Relaxed structures from a DFT study of Cd on Zn's site at the perfect screw dislocation in ZnTe (F-43m)

They can include metastable forms and reference structures, such as a clean host or a free molecule. Learned potentials proposed many of the starting structures, and made any amorphous part.

The host after the guest has left (288 Te and 288 Zn atoms), relaxed in r2SCAN:
576
Lattice="22.9788 -21.1906 2.1604 22.2197 21.1906 -2.162 0 0 17.2967" pbc="T T T"
Zn 32.449 11.057 -1.02
Te 14.892 10.086 -0.877
Zn 14.908 7.437 -0.756
Te 29.931 10.224 -0.793
Zn 17.394 10.963 -0.702
Te 17.393 13.607 -0.703
Zn 27.395 14.601 -0.668
Te 19.932 6.573 -0.565
Te 27.436 6.682 -0.582
Te 22.414 10.138 -0.603
Zn 24.903 11.051 -0.629
Te 24.902 13.699 -0.583
Zn 19.88 14.515 -0.579
Zn 22.416 7.492 -0.528
Zn 19.955 3.927 -0.373
Zn 27.437 4.045 -0.404
Te 19.861 17.161 -0.439
Zn 22.337 18.08 -0.391
Te 24.976 3.106 -0.308
Te 22.244 20.723 -0.106
Zn 36.583 0.326 -0.027
Zn 25.077 0.471 0.042
Te 22.624 -0.468 0.058
Te 30.051 -0.404 0.121
Zn 17.655 0.375 0.059
Te 15.211 -0.556 0.153
Zn 22.716 -3.111 0.34
Te 6.106 3.156 0.338
Te 27.764 -3.932 0.449
Zn 38.771 3.885 0.512
Zn 15.235 -3.171 0.56
Zn 30.279 -3.084 0.566
Zn 8.556 4.102 0.639
Te 36.29 2.957 0.743
Te 8.594 6.724 0.763
Te 32.828 -7.485 0.864
Zn 12.749 -6.666 0.965
Te 12.745 -4.035 0.97
Zn 33.717 7.534 1.032
Te 11.116 10.146 1.024
Zn 35.351 -6.662 1.146
Te 35.347 -4.025 1.133
Zn 11.127 7.497 1.128
Te 33.712 10.174 1.111
Te 10.225 -7.484 1.25
Zn 13.633 10.982 1.252
Te 13.687 2.946 1.412
Te 16.162 6.532 1.446
Te 31.19 6.737 1.362
Zn 28.666 11.097 1.393
Zn 37.849 -3.178 1.546
Zn 7.666 -3.081 1.542
Zn 31.144 4.116 1.488
Te 18.656 10.083 1.476
Te 26.171 10.193 1.525
Te 28.671 13.743 1.466
Zn 16.134 14.475 1.45
Zn 16.172 3.87 1.637
Te 23.685 6.629 1.646
Zn 18.657 7.434 1.571
Zn 26.168 7.549 1.582
Zn 21.145 10.998 1.553
Te 21.145 13.645 1.579
Zn 23.631 14.559 1.594
Te 5.155 -3.937 1.659
Te 23.609 17.207 1.745
Te 21.238 3.055 1.826
Te 28.703 3.158 1.774
Zn 23.707 3.986 1.83
Te 7.423 -0.412 1.964
Te 37.849 -0.573 2.05
Zn 40.283 0.375 2.075
Zn 2.478 0.472 2.067
Te 18.913 -0.512 2.246
Te 26.344 -0.425 2.236
Zn 13.819 0.315 2.211
Zn 21.367 0.421 2.189
Zn 28.782 0.543 2.234
Zn 24.086 -17.205 2.446
Zn 9.685 0.695 2.442
Te 21.615 -18.134 2.456
Te 23.989 -3.981 2.526
Zn 18.973 -3.153 2.537
Zn 4.838 4.041 2.515
Te 24.063 -14.561 2.631
Zn 26.474 -3.071 2.57
Te 40.084 3 2.596
Zn 19.041 -13.747 2.711
Zn 26.546 -13.644 2.694
Zn 21.526 -10.189 2.723
Te 21.524 -7.54 2.694
Zn 24.012 -6.63 2.68
Te 16.498 -4.064 2.713
Te 16.545 -14.647 2.845
Te 19.035 -11.096 2.8
Te 26.55 -10.998 2.752
Te 29.052 -7.448 2.81
Zn 16.51 -6.701 2.825
Te 31.579 -3.918 2.802
Te 9.866 3.255 2.831
Zn 29.045 -10.096 2.885
Zn 14.016 -10.201 3.032
Zn 31.565 -6.579 2.98
Te 34.253 -0.494 3.015
Zn 35.047 3.932 3.018
Te 14.009 -7.561 3.093
Te 34.993 6.586 3.117
Zn 11.504 -3.087 3.164
Te 36.607 -7.566 3.344
Zn 34.109 -3.088 3.275
Te 12.392 6.58 3.347
Zn 32.445 11.065 3.316
Te 11.644 -0.496 3.438
Te 14.891 10.083 3.448
Zn 8.964 -6.574 3.46
Zn 12.439 3.928 3.461
Zn 29.915 7.593 3.547
Te 29.927 10.23 3.534
Te 8.974 -3.917 3.632
Te 32.466 3.258 3.607
Zn 14.907 7.435 3.568
Zn 17.396 10.951 3.621
Te 17.398 13.591 3.617
Te 39.106 -4.081 3.714
Te 27.432 6.681 3.744
Te 22.412 10.139 3.721
Zn 24.901 11.052 3.695
Te 24.9 13.7 3.742
Zn 19.882 14.509 3.744
Zn 27.394 14.602 3.656
Te 19.93 6.575 3.759
Zn 22.414 7.493 3.795
Zn 41.578 -3.158 3.899
Zn 3.872 -3.072 3.861
Te 17.479 3 3.863
Zn 19.954 3.929 3.95
Zn 27.435 4.043 3.923
Te 19.868 17.153 3.882
Zn 22.341 18.078 3.932
Zn 32.282 0.698 3.986
Te 24.974 3.105 4.016
Te 41.531 -0.518 4.206
Te 3.734 -0.426 4.191
Zn 6.169 0.541 4.183
Te 22.251 20.72 4.223
Zn 36.408 0.321 4.278
Zn 43.978 0.421 4.254
Te 22.626 -0.468 4.379
Zn 17.654 0.375 4.382
Zn 25.081 0.471 4.36
Te 15.21 -0.555 4.476
Te 30.022 -0.414 4.459
Te 25.353 -18.084 4.584
Zn 20.338 -17.26 4.66
Te 20.238 -4.029 4.711
Zn 22.716 -3.111 4.663
Te 6.105 3.155 4.664
Te 20.311 -14.612 4.848
Zn 22.796 -13.697 4.807
Te 27.753 -3.939 4.774
Zn 38.775 3.865 4.828
Te 27.812 -14.511 4.858
Te 22.792 -11.05 4.881
Zn 25.282 -10.14 4.906
Te 25.28 -7.491 4.858
Zn 20.259 -6.675 4.854
Zn 27.774 -6.592 4.944
Zn 15.235 -3.171 4.885
Zn 30.265 -3.085 4.89
Zn 15.288 -13.75 5.049
Zn 17.774 -10.223 4.98
Te 17.77 -7.579 4.976
Zn 8.554 4.101 4.964
Zn 30.298 -13.607 5.061
Te 30.309 -10.969 5.072
Te 36.285 2.947 5.069
Te 8.593 6.723 5.088
Te 15.272 -11.101 5.16
Te 32.826 -7.491 5.188
Zn 32.828 -10.14 5.303
Zn 12.749 -6.664 5.291
Te 12.745 -4.034 5.295
Zn 33.73 7.496 5.335
Te 11.114 10.143 5.348
Te 33.715 10.147 5.427
Zn 35.35 -6.669 5.474
Te 35.347 -4.039 5.463
Zn 11.126 7.495 5.453
Te 10.224 -7.479 5.58
Zn 13.632 10.979 5.578
Te 13.687 2.945 5.737
Te 31.193 6.729 5.68
Zn 28.661 11.101 5.719
Zn 31.153 4.108 5.794
Te 16.162 6.531 5.771
Te 18.654 10.084 5.805
Te 26.168 10.194 5.849
Te 28.669 13.746 5.791
Zn 16.137 14.457 5.766
Zn 37.845 -3.185 5.866
Zn 7.665 -3.081 5.868
Zn 18.656 7.436 5.898
Zn 26.164 7.55 5.906
Zn 21.144 10.997 5.879
Te 21.142 13.645 5.907
Zn 23.629 14.558 5.919
Te 5.153 -3.937 5.984
Zn 16.172 3.87 5.962
Te 23.682 6.629 5.97
Te 21.234 3.054 6.149
Te 28.704 3.158 6.096
Te 23.606 17.206 6.072
Zn 23.702 3.986 6.152
Te 37.818 -0.576 6.297
Te 7.423 -0.412 6.289
Zn 40.256 0.366 6.389
Zn 2.481 0.471 6.394
Zn 13.819 0.315 6.535
Zn 21.364 0.42 6.508
Te 18.911 -0.514 6.568
Te 26.329 -0.428 6.563
Zn 28.762 0.543 6.561
Te 21.616 -18.136 6.785
Zn 24.086 -17.206 6.773
Zn 9.685 0.695 6.768
Zn 4.835 4.04 6.841
Te 23.984 -3.984 6.851
Zn 18.972 -3.155 6.861
Zn 26.468 -3.074 6.895
Te 40.071 2.992 6.927
Te 24.063 -14.562 6.957
Zn 19.035 -13.753 7.036
Zn 26.546 -13.645 7.019
Zn 21.523 -10.192 7.048
Te 21.521 -7.543 7.019
Zn 24.009 -6.633 7.005
Te 16.497 -4.066 7.038
Te 19.033 -11.102 7.124
Te 26.549 -10.999 7.077
Te 29.049 -7.451 7.134
Zn 16.508 -6.704 7.15
Te 31.574 -3.921 7.122
Te 16.542 -14.661 7.168
Zn 29.044 -10.098 7.209
Te 9.867 3.255 7.155
Zn 31.562 -6.579 7.302
Zn 14.013 -10.208 7.356
Te 14.007 -7.566 7.417
Te 34.261 -0.502 7.381
Zn 35.048 3.92 7.357
Te 34.993 6.575 7.44
Zn 11.504 -3.087 7.489
Zn 34.106 -3.097 7.599
Zn 32.449 11.052 7.631
Te 36.605 -7.572 7.672
Te 12.393 6.581 7.672
Zn 8.962 -6.572 7.787
Te 11.645 -0.495 7.763
Zn 12.44 3.929 7.786
Te 14.892 10.083 7.773
Te 32.459 3.26 7.925
Zn 14.908 7.435 7.893
Zn 29.916 7.591 7.862
Te 29.928 10.227 7.854
Te 39.121 -4.107 8.01
Te 8.974 -3.915 7.958
Te 22.411 10.138 8.046
Zn 17.394 10.961 7.95
Zn 24.9 11.052 8.02
Te 17.392 13.602 7.951
Zn 27.392 14.602 7.982
Te 19.93 6.574 8.085
Te 27.431 6.682 8.065
Zn 22.414 7.492 8.121
Te 24.899 13.7 8.067
Zn 19.877 14.514 8.07
Zn 41.58 -3.16 8.214
Zn 3.869 -3.073 8.187
Te 17.48 2.999 8.188
Zn 27.428 4.045 8.239
Te 19.858 17.158 8.212
Zn 32.276 0.702 8.298
Te 24.968 3.105 8.337
Zn 19.954 3.927 8.275
Zn 22.332 18.078 8.258
Te 41.517 -0.526 8.516
Te 3.735 -0.427 8.518
Zn 6.169 0.541 8.509
Te 22.242 20.72 8.544
Zn 36.477 0.236 8.605
Zn 43.961 0.415 8.572
Te 22.614 -0.471 8.703
Zn 17.655 0.374 8.707
Zn 25.065 0.47 8.682
Te 15.211 -0.557 8.801
Te 30.016 -0.413 8.779
Te 25.351 -18.086 8.912
Zn 20.326 -17.268 8.987
Te 20.234 -4.032 9.036
Zn 22.711 -3.114 8.988
Te 6.106 3.156 8.987
Zn 22.791 -13.701 9.132
Te 27.752 -3.939 9.098
Te 20.306 -14.619 9.172
Te 27.811 -14.512 9.184
Te 22.79 -11.053 9.206
Zn 25.28 -10.142 9.23
Te 25.279 -7.493 9.182
Zn 20.256 -6.678 9.179
Zn 15.235 -3.173 9.209
Zn 30.264 -3.083 9.209
Zn 38.751 3.859 9.162
Zn 17.771 -10.228 9.304
Te 17.768 -7.582 9.3
Zn 27.774 -6.593 9.268
Zn 8.556 4.102 9.288
Zn 15.287 -13.759 9.371
Zn 30.297 -13.608 9.386
Te 30.307 -10.971 9.396
Te 36.278 2.909 9.403
Te 8.595 6.724 9.413
Te 15.271 -11.108 9.483
Te 32.824 -7.493 9.51
Zn 32.827 -10.142 9.627
Zn 12.748 -6.668 9.615
Te 12.745 -4.037 9.619
Zn 33.73 7.494 9.655
Te 11.117 10.146 9.672
Te 33.715 10.144 9.749
Zn 35.344 -6.664 9.797
Te 35.359 -4.039 9.779
Zn 11.127 7.497 9.777
Te 10.225 -7.489 9.9
Zn 13.635 10.982 9.902
Te 31.189 6.733 9.999
Zn 28.663 11.098 10.041
Zn 37.881 -3.166 10.133
Te 13.688 2.945 10.061
Zn 31.136 4.115 10.1
Te 16.163 6.532 10.096
Te 18.654 10.086 10.13
Te 28.67 13.744 10.114
Zn 16.135 14.487 10.104
Zn 7.664 -3.08 10.193
Zn 18.656 7.437 10.222
Zn 26.166 7.548 10.23
Te 26.17 10.193 10.173
Zn 21.144 10.999 10.204
Te 21.142 13.646 10.231
Zn 23.629 14.559 10.244
Te 5.152 -3.937 10.309
Zn 16.173 3.87 10.286
Te 23.684 6.628 10.295
Te 28.692 3.159 10.414
Te 23.605 17.207 10.395
Te 21.236 3.054 10.475
Zn 23.705 3.985 10.478
Te 7.424 -0.411 10.615
Te 37.776 -0.643 10.659
Zn 40.177 0.307 10.685
Zn 2.474 0.47 10.717
Zn 21.364 0.42 10.837
Te 18.911 -0.515 10.895
Te 26.313 -0.432 10.882
Zn 13.82 0.315 10.86
Zn 28.74 0.543 10.871
Te 21.604 -18.141 11.113
Zn 24.075 -17.209 11.098
Zn 9.686 0.696 11.093
Te 23.981 -3.987 11.175
Zn 18.971 -3.156 11.186
Zn 26.465 -3.077 11.218
Zn 4.837 4.041 11.163
Te 24.059 -14.564 11.282
Zn 26.543 -13.645 11.344
Te 21.519 -7.546 11.343
Zn 24.007 -6.636 11.329
Te 40.047 2.959 11.251
Zn 19.03 -13.758 11.36
Te 19.03 -11.106 11.449
Te 26.549 -10.999 11.401
Zn 21.52 -10.195 11.372
Te 16.496 -4.068 11.362
Te 31.588 -3.908 11.44
Te 16.537 -14.667 11.493
Zn 29.045 -10.095 11.533
Te 29.054 -7.446 11.458
Zn 16.507 -6.706 11.474
Te 9.867 3.256 11.48
Zn 31.569 -6.57 11.622
Zn 35.016 3.896 11.647
Zn 14.012 -10.212 11.678
Te 14.007 -7.569 11.741
Te 34.321 -0.448 11.72
Zn 11.504 -3.088 11.812
Te 34.985 6.563 11.762
Zn 34.121 -3.056 11.893
Te 36.611 -7.568 11.992
Te 12.393 6.582 11.996
Zn 32.449 11.056 11.951
Zn 8.963 -6.575 12.107
Te 11.645 -0.496 12.087
Zn 12.441 3.93 12.11
Te 14.893 10.085 12.098
Te 32.432 3.246 12.226
Zn 14.908 7.436 12.218
Zn 29.918 7.591 12.186
Te 29.929 10.227 12.178
Te 8.974 -3.917 12.28
Zn 17.395 10.962 12.275
Zn 24.902 11.052 12.344
Te 17.394 13.604 12.276
Zn 27.394 14.601 12.305
Te 39.102 -4.074 12.354
Te 19.931 6.574 12.409
Te 27.434 6.681 12.391
Zn 22.416 7.492 12.445
Te 22.413 10.139 12.37
Te 24.9 13.7 12.39
Zn 19.88 14.514 12.396
Zn 3.868 -3.072 12.511
Zn 32.215 0.673 12.496
Te 17.48 3 12.513
Te 19.861 17.159 12.537
Zn 41.568 -3.159 12.551
Zn 19.955 3.928 12.6
Zn 27.433 4.044 12.566
Zn 22.336 18.08 12.583
Te 24.973 3.105 12.665
Te 41.504 -0.515 12.829
Te 3.732 -0.426 12.841
Zn 6.167 0.542 12.833
Zn 43.955 0.415 12.895
Te 22.24 20.722 12.866
Te 22.62 -0.471 13.031
Zn 17.655 0.374 13.032
Zn 25.073 0.47 13.014
Te 15.211 -0.556 13.125
Te 29.985 -0.424 13.09
Te 25.352 -18.086 13.232
Zn 20.298 -17.281 13.314
Zn 22.713 -3.113 13.314
Te 6.106 3.156 13.311
Te 20.236 -4.032 13.361
Te 27.75 -3.944 13.421
Te 20.297 -14.628 13.497
Te 27.813 -14.51 13.507
Zn 22.783 -13.707 13.456
Te 22.786 -11.057 13.529
Te 25.278 -7.495 13.506
Zn 20.255 -6.678 13.503
Zn 15.235 -3.172 13.533
Zn 30.261 -3.087 13.519
Zn 38.755 3.832 13.478
Zn 17.768 -10.23 13.628
Zn 25.277 -10.145 13.554
Te 17.767 -7.585 13.625
Zn 27.773 -6.597 13.591
Zn 8.556 4.103 13.611
Zn 15.278 -13.764 13.692
Zn 30.299 -13.605 13.709
Te 30.311 -10.966 13.72
Te 8.595 6.726 13.736
Te 15.268 -11.113 13.808
Te 32.83 -7.483 13.834
Zn 35.662 0.402 13.785
Te 36.188 3.033 13.816
Zn 32.83 -10.135 13.95
Zn 12.748 -6.667 13.937
Te 12.745 -4.036 13.942
Zn 33.729 7.502 13.972
Te 11.117 10.149 13.996
Zn 35.355 -6.669 14.116
Te 35.366 -4.029 14.082
Zn 11.128 7.499 14.1
Te 33.714 10.152 14.07
Te 10.225 -7.486 14.222
Zn 13.635 10.986 14.225
Te 31.194 6.73 14.322
Te 13.688 2.946 14.385
Zn 31.148 4.111 14.423
Te 16.163 6.532 14.42
Zn 28.666 11.097 14.366
Te 28.671 13.743 14.438
Zn 16.134 14.49 14.421
Zn 37.853 -3.156 14.506
Zn 7.665 -3.081 14.515
Zn 18.657 7.436 14.546
Te 18.656 10.085 14.453
Te 26.171 10.193 14.498
Zn 21.146 10.998 14.527
Te 5.153 -3.938 14.632
Zn 16.173 3.87 14.61
Te 23.686 6.629 14.619
Zn 26.168 7.548 14.554
Te 21.144 13.646 14.555
Zn 23.631 14.559 14.568
Te 28.705 3.159 14.743
Te 23.607 17.207 14.719
Te 21.237 3.054 14.799
Zn 23.707 3.985 14.803
Te 7.424 -0.412 14.937
Te 37.833 -0.539 14.966
Zn 40.28 0.403 15.015
Zn 2.474 0.471 15.04
Te 18.913 -0.513 15.219
Te 26.332 -0.427 15.214
Zn 13.82 0.316 15.184
Zn 21.366 0.42 15.162
Zn 28.764 0.547 15.211
Te 21.61 -18.139 15.428
Zn 24.081 -17.207 15.418
Zn 9.686 0.696 15.415
Te 23.986 -3.985 15.5
Zn 18.972 -3.154 15.51
Zn 26.471 -3.073 15.543
Zn 4.837 4.042 15.486
Te 24.061 -14.562 15.604
Te 40.078 3.01 15.575
Zn 19.018 -13.765 15.681
Zn 26.545 -13.643 15.667
Te 26.551 -10.997 15.724
Zn 21.518 -10.197 15.695
Te 21.52 -7.546 15.667
Zn 24.008 -6.634 15.653
Te 16.497 -4.066 15.686
Te 16.521 -14.681 15.817
Te 19.027 -11.11 15.772
Te 29.056 -7.444 15.782
Zn 16.508 -6.703 15.797
Te 31.585 -3.906 15.765
Te 9.867 3.256 15.803
Zn 29.047 -10.093 15.857
Zn 31.572 -6.572 15.95
Zn 14.012 -10.207 16
Zn 35.03 4.027 16.035
Te 14.007 -7.565 16.064
Zn 11.504 -3.087 16.136
Te 34.328 -0.477 16.095
Te 34.982 6.654 16.116
Zn 34.13 -3.129 16.203
Te 36.609 -7.561 16.317
Te 12.393 6.582 16.319
Zn 8.964 -6.574 16.431
Te 11.645 -0.496 16.411
Zn 12.44 3.93 16.433
Zn 29.922 7.587 16.513
Te 8.975 -3.917 16.604
Te 32.458 3.31 16.577
Te 39.102 -4.062 16.684
Zn 3.87 -3.072 16.835
Te 17.48 3 16.837
Zn 41.578 -3.152 16.869
Zn 32.271 0.765 16.888
Te 41.509 -0.51 17.164
Te 3.732 -0.426 17.163
Zn 43.964 0.421 17.221
Zn 6.168 0.541 17.155
Te 25.352 -18.085 17.555
Zn 20.337 -17.256 17.627
Te 20.239 -4.028 17.684
Te 20.307 -14.61 17.817
Te 27.813 -14.51 17.83
Zn 22.794 -13.696 17.778
Te 25.284 -7.488 17.83
Zn 20.26 -6.674 17.826
Te 22.792 -11.048 17.852
Zn 25.283 -10.137 17.877
Te 17.771 -7.576 17.948
Zn 27.779 -6.587 17.915
Zn 15.293 -13.741 18.021
Zn 30.299 -13.606 18.033
Te 30.311 -10.967 18.044
Zn 17.776 -10.22 17.951
Te 15.276 -11.094 18.131
Zn 32.83 -10.137 18.274
